PbS4Sc2 (space group Pnma, no. 62); HSE06; calculated energy band gap: 2.5 eV
AlBN4Sc2 (space group Cm, no. 8); PBE (remark: doubtful); CBM effective mass: 1.01 m_0